[DFT-r2SCAN] layered hexagonal (held flat) Al0.83Sc0.17N with O on 6.25% of the anion sites and compensating vacancies on 2.08% of the cation sites, stress-free, one quasi-random Al39Sc8N45O3 cell (remark: not checked against measurements): energy relative to the wurtzite-type (B4) structure = 145.2 meV per formula unit
[r2SCAN+rVV10] rock salt ZnO with Be on 4.17% of the cation sites, stress-free, one quasi-random Zn46Be2O48 cell (remark: this method missed its lab check): energy relative to the wurtzite-type (B4) structure = 192.9 meV per formula unit
[HSE06 on r2SCAN+rVV10 geometries] zinc blende GaN with Zn on 6.25% of the cation sites and Mo on 2.08% of the cation sites, stress-free, one quasi-random Ga44Zn3MoN48 cell (remark: not checked against measurements): energy relative to the wurtzite-type (B4) structure = 7.9 meV per formula unit
[DFT (LDA)] planar-constrained hexagonal h-GaN with 16.7% of the cations replaced by Er, 0 GPa, Ga₄₀Er₈N₄₈ quasirandom supercell, single configuration (remark: not checked against measurements): energy relative to the wurtzite-type (B4) structure = 345.0 meV per formula unit
[DFT-r2SCAN] Sr+Zr co-substituted GaN in the zinc blende structure (cation site fractions: Sr 8.33%, Zr 8.33%), 0 GPa, Ga₄₀Sr₄Zr₄N₄₈ quasirandom supercell, single configuration (remark: not checked against measurements): energy relative to the wurtzite-type (B4) structure = 29.7 meV per formula unit
[r2SCAN+rVV10] zinc blende Al0.67Sc0.33N with B on 12.5% of the cation sites, stress-free, one quasi-random Al26Sc16B6N48 cell (remark: not checked against measurements): energy relative to the wurtzite-type (B4) structure = 146.6 meV per formula unit
[DFT (LDA)] Ge-substituted Al₀.₆₇Sc₀.₃₃N in the rocksalt structure (cation-site occupancy: 18.8% Ge, 6.25% compensating vacancies), 0 GPa, Al₂₀Sc₁₆Ge₉N₄₈ quasirandom supercell, single configuration (remark: the same calculation in r2SCAN+rVV10 missed its lab check): energy relative to the wurtzite-type (B4) structure = 48.9 meV per formula unit
[DFT-r2SCAN] planar-constrained hexagonal h-Al₀.₈₃Sc₀.₁₇N with 8.33% of the cations replaced by La, 0 GPa, Al₃₆Sc₈La₄N₄₈ quasirandom supercell, single configuration (remark: not checked against measurements): energy relative to the wurtzite-type (B4) structure = 218.1 meV per formula unit
[DFT-PBEsol] (Mg, Ti)-codoped GaN in the rocksalt structure (12.5% and 12.5% of cation sites, respectively), 0 GPa, Ga₃₆Mg₆Ti₆N₄₈ quasirandom supercell, single configuration (remark: the same calculation in r2SCAN+rVV10 missed its lab check): energy relative to the wurtzite-type (B4) structure = 502.5 meV per formula unit
[HSE06 on r2SCAN+rVV10 geometries] rock salt Ga0.75Sc0.25N with compensating vacancies on 2.08% of the cation sites and compensating vacancies on 2.08% of the N sites, stress-free, one quasi-random Ga35Sc12N47 cell (remark: the same calculation in r2SCAN+rVV10 missed its lab check): energy relative to the wurtzite-type (B4) structure = 449.3 meV per formula unit
[r2SCAN+rVV10] zb-Al₀.₆₇Sc₀.₃₃N supercell whose cation sublattice is 8.33% calcium and whose anion sublattice is 8.33% oxygen, 0 GPa, Al₂₈Sc₁₆Ca₄N₄₄O₄ quasirandom supercell, single configuration (remark: not checked against measurements): energy relative to the wurtzite-type (B4) structure = 140.2 meV per formula unit
[HSE06 on r2SCAN+rVV10 geometries] layered hexagonal (held flat) AlN with B on 6.25% of the cation sites, stress-free, one quasi-random Al45B3N48 cell (remark: not checked against measurements): energy relative to the wurtzite-type (B4) structure = 264.5 meV per formula unit
[r2SCAN+rVV10] Zn+Ti co-substituted GaN in the zinc blende structure (cation site fractions: Zn 12.5%, Ti 12.5%), 0 GPa, Ga₃₆Zn₆Ti₆N₄₈ quasirandom supercell, single configuration (remark: not checked against measurements): energy relative to the wurtzite-type (B4) structure = -9.8 meV per formula unit
[DFT (LDA)] NaCl-type AlN with Sc substituting 25% of the cations, 0 GPa, Al₃₆Sc₁₂N₄₈ quasirandom supercell, single configuration (remark: the same calculation in r2SCAN+rVV10 missed its lab check): energy relative to the wurtzite-type (B4) structure = 63.4 meV per formula unit
[r2SCAN+rVV10] (Be, O)-codoped GaN in the layered hexagonal structure (buckling fixed at zero, 2.08% cation and 2.08% anion substitution, respectively), 0 GPa, Ga₄₇BeN₄₇O quasirandom supercell, single configuration (remark: not checked against measurements): energy relative to the wurtzite-type (B4) structure = 477.4 meV per formula unit
[HSE06 on r2SCAN+rVV10 geometries] planar-constrained hexagonal h-GaN with 16.7% of the cations replaced by Lu, 0 GPa, Ga₄₀Lu₈N₄₈ quasirandom supercell, single configuration (remark: not checked against measurements): energy relative to the wurtzite-type (B4) structure = 357.7 meV per formula unit
[DFT (LDA)] planar-constrained hexagonal h-AlN with 16.7% of the cations replaced by Gd, 0 GPa, Al₄₀Gd₈N₄₈ quasirandom supercell, single configuration (remark: not checked against measurements): energy relative to the wurtzite-type (B4) structure = 219.3 meV per formula unit
[DFT-r2SCAN] planar-constrained hexagonal h-Al₀.₆₇Sc₀.₃₃N with 2.08% of the cations replaced by Gd, 0 GPa, Al₃₁Sc₁₆GdN₄₈ quasirandom supercell, single configuration (remark: not checked against measurements): energy relative to the wurtzite-type (B4) structure = 93.0 meV per formula unit
[DFT (LDA)] NaCl-type AlN with Y substituting 8.33% of the cations, 0 GPa, Al₄₄Y₄N₄₈ quasirandom supercell, single configuration (remark: the same calculation in r2SCAN+rVV10 missed its lab check): energy relative to the wurtzite-type (B4) structure = 227.2 meV per formula unit
[HSE06 on r2SCAN+rVV10 geometries] planar-constrained hexagonal h-ZnO with 8.33% of the cations replaced by Ca, 0 GPa, Zn₄₄Ca₄O₄₈ quasirandom supercell, single configuration (remark: not checked against measurements): energy relative to the wurtzite-type (B4) structure = 115.6 meV per formula unit
[r2SCAN+rVV10] zinc blende Al0.75Sc0.25N with La on 2.08% of the cation sites, stress-free, one quasi-random Al35Sc12LaN48 cell (remark: not checked against measurements): energy relative to the wurtzite-type (B4) structure = 109.6 meV per formula unit
[r2SCAN+rVV10] zinc blende Al0.67Sc0.33N with Ga on 33.3% of the cation sites, stress-free, one quasi-random Sc16Al16Ga16N48 cell (remark: not checked against measurements): energy relative to the wurtzite-type (B4) structure = 77.8 meV per formula unit
[DFT-PBEsol] zinc blende GaN with Ca on 25% of the cation sites and Hf on 25% of the cation sites, stress-free, one quasi-random Ga24Ca12Hf12N48 cell (remark: not checked against measurements): energy relative to the wurtzite-type (B4) structure = 98.3 meV per formula unit
[HSE06 on r2SCAN+rVV10 geometries] zinc blende ZnO, variable-cell relaxation to zero stress (remark: not checked against measurements): energy relative to the wurtzite-type (B4) structure = 22.9 meV per formula unit